hybrid DFT (HSE06) predicts that rhombohedral ZnNiPdSr (R3m) has an electronic DOS in a window of about ±0.2 eV centered on the Fermi energy of 0.294 states/eV per atom and a mean Fermi speed of 8.167 10⁵ m/s.

hybrid DFT (HSE06) predicts that hexagonal ZnPd5 (P-62m) has an electronic DOS in a window of about ±0.2 eV centered on the Fermi energy of 0.863 states/eV per atom.

hybrid DFT (HSE06) gives a (001) film of Pd4Au5 (about 12 Å thick ({100} on the underlying cubic axes), with Zn for the outermost Au) an electronic DOS in a window of about ±0.2 eV centered on the Fermi energy of 0.267 states/eV per atom.

HISS gives the monoclinic Zn4Au2Zr3 (001) surface (C2/m) (film thickness 14.0 Å) an electronic DOS in a window of about ±0.2 eV centered on the Fermi energy of 0.527 states/eV per atom.

DFT (PBEsol) gives the (11-20) surface of MgLaNi2Si2 (P-3m1) (8.2 Å film) an electronic DOS in a window of about ±0.2 eV centered on the Fermi energy of 0.774 states/eV per atom.

DFT (PBEsol) predicts that the tetragonal GaRh2Ta (110) surface (P4/mmm) (film thickness 8.1 Å) has an electronic DOS in a window of about ±0.2 eV centered on the Fermi energy of 0.740 states/eV per atom.

DFT (PBEsol) predicts that Ca6Mg2O (Fm-3m) has an electronic DOS in a window of about ±0.2 eV centered on the Fermi energy of 0.850 states/eV per atom.

v2-sregTM predicts that a (0001) film of Mg4IrCu2 (about 14 Å thick (on the ordered crystal's own axes)) has an electronic DOS in a window of about ±0.2 eV centered on the Fermi energy of 0.556 states/eV per atom.

DFT (r2SCAN) predicts that an ultrathin sheet of trigonal silicon sesquitelluride (Si2Te3) (P-31m) (number of layers: 3) has an electronic DOS in a window of about ±0.2 eV centered on the Fermi energy of 0.336 states/eV per atom.

hybrid DFT (HSE06) predicts that the orthorhombic Nb5Ge (010) surface (Cmmm) (film thickness 6.8 Å) has an electronic DOS in a window of about ±0.2 eV centered on the Fermi energy of 0.840 states/eV per atom.

hybrid DFT (HSE06) gives the (100) surface of Ru3CoAl4 (I4/mmm) (10.4 Å film) an electronic DOS in a window of about ±0.2 eV centered on the Fermi energy of 0.453 states/eV per atom.

DFT (r2SCAN) predicts that rhombohedral Ga4CuIr2Sr (R-3m) has an electronic DOS in a window of about ±0.2 eV centered on the Fermi energy of 0.424 states/eV per atom.

SOGGA gives the hexagonal Pd6Ca2Ge3 (10-10) surface (P-62m) (film thickness 12.6 Å) an electronic DOS in a window of about ±0.2 eV centered on the Fermi energy of 0.470 states/eV per atom.

HISS gives the tetragonal W8V (100) surface (I4/mmm) (film thickness 18.8 Å) an electronic DOS in a window of about ±0.2 eV centered on the Fermi energy of 0.399 states/eV per atom.

DFT (LDA) predicts that the orthorhombic NiSbAs (100) surface (Pmn21) (film thickness 9.3 Å) has an electronic DOS in a window of about ±0.2 eV centered on the Fermi energy of 0.462 states/eV per atom.

mBEEF predicts that the (110) surface of ScPt2Si (Cmcm) (6.9 Å film) has an electronic DOS in a window of about ±0.2 eV centered on the Fermi energy of 0.529 states/eV per atom.

DFT (LDA) gives tetragonal Zn4Ir2Ca (I4/mmm) an electronic DOS in a window of about ±0.2 eV centered on the Fermi energy of 0.490 states/eV per atom.

DFT (LDA) gives HfTi2C3 (I4/mmm) an electronic DOS in a window of about ±0.2 eV centered on the Fermi energy of 0.144 states/eV per atom.

optB88-vdW predicts that the tetragonal MoHf2Si2 (100) surface (P4/mbm) (film thickness 13.2 Å) has an electronic DOS in a window of about ±0.2 eV centered on the Fermi energy of 0.659 states/eV per atom.

r²SCAN+D3(BJ) predicts that an ultrathin sheet of triclinic AgNb2F12 (P-1) (number of layers: 2) has an electronic DOS in a window of about ±0.2 eV centered on the Fermi energy of 0.376 states/eV per atom.

DFT (PBEsol) predicts that the orthorhombic Ir2ZrSi (001) surface (Cmcm) (film thickness 10.3 Å) has an electronic DOS in a window of about ±0.2 eV centered on the Fermi energy of 0.643 states/eV per atom.

BEEF-vdW gives the monoclinic La6NO5 (010) surface (C2/m) (film thickness 5.4 Å) an electronic DOS in a window of about ±0.2 eV centered on the Fermi energy of 0.915 states/eV per atom.

DFT (r2SCAN) predicts that the monoclinic In2AuBa8 (001) surface (C2/m) (film thickness 7.6 Å) has an electronic DOS in a window of about ±0.2 eV centered on the Fermi energy of 1.117 states/eV per atom.

DFT (LDA) gives cubic InCoIrSc (F-43m) an electronic DOS in a window of about ±0.2 eV centered on the Fermi energy of 0.419 states/eV per atom and a mean Fermi speed of 2.995 10⁵ m/s.

DFT (PBEsol) gives the rhombohedral Al3Ag2 (10-11) surface (R-3m) (film thickness 7.6 Å) an electronic DOS in a window of about ±0.2 eV centered on the Fermi energy of 0.341 states/eV per atom.

DFT (LDA) predicts that the monoclinic Ni2Pt2CoMn (001) surface (P2/m) (film thickness 19.0 Å) has an electronic DOS in a window of about ±0.2 eV centered on the Fermi energy of 1.343 states/eV per atom, a spin polarization near EF of -1.74 % and a maximum site-projected spin moment of 3.213 Bohr magnetons.

HSE12s predicts that a (001) slab of AuPd8Fe2 (thickness ≈ 12 Å, indices referred to the ordered cell, Ni substituted for the outermost Pd) has an electronic DOS in a window of about ±0.2 eV centered on the Fermi energy of 0.328 states/eV per atom, a spin polarization near EF of -29.88 % and a maximum site-projected spin moment of 3.978 Bohr magnetons.

vdW-DF3-opt1 predicts that the tetragonal AlCuIrRu (110) surface (P4mm) (film thickness 10.1 Å) has an electronic DOS in a window of about ±0.2 eV centered on the Fermi energy of 0.827 states/eV per atom.

r²SCAN+D3(BJ)-ATM+SOC predicts that tetragonal PtRuTa2 (I4/mmm) has an electronic DOS in a window of about ±0.2 eV centered on the Fermi energy of 0.637 states/eV per atom and a mean Fermi speed of 5.702 10⁵ m/s.

PBEsol+SOC predicts that a (001) slab of Co3Fe4 (~10 Å thick ({100} of the parent cubic lattice), outermost Fe replaced by Ru) has an electronic DOS in a window of about ±0.2 eV centered on the Fermi energy of 1.452 states/eV per atom, a maximum site-projected spin moment of 2.720 Bohr magnetons and a maximum magnitude of the site-projected orbital moment of 0.062 Bohr magnetons.

hybrid DFT (HSE06) gives the C40 titanium disilicide (0001) surface (P6222) (film thickness 10.9 Å) an electronic DOS in a window of about ±0.2 eV centered on the Fermi energy of 0.296 states/eV per atom.

r²SCAN+D3(BJ)-ATM predicts that the cubic Pd2P (111) surface (Fm-3m) (film thickness 19.6 Å) has an electronic DOS in a window of about ±0.2 eV centered on the Fermi energy of 0.609 states/eV per atom.